Simulation summary

second transition state in the aqueous oxidation of the Si-H bond of Si(OSiH3)(SiH3)2-H (a cluster model of silicon's native oxide) by H2O2 with HCl, 3 further explicit waters, etchant at 1 mol/L, its parts already together, multistep oxidation; at this point: H-O forms, Si-H breaks, O-O breaks and H transfer by ωB97M-V/SMD//B3LYP-D4 -> Wiberg bond index (WBI) for the Si-H bond to the departing group 0.65, IAO partial charge of the central Si 0.79 e, leaving-hydrogen IAO charge -0.19 e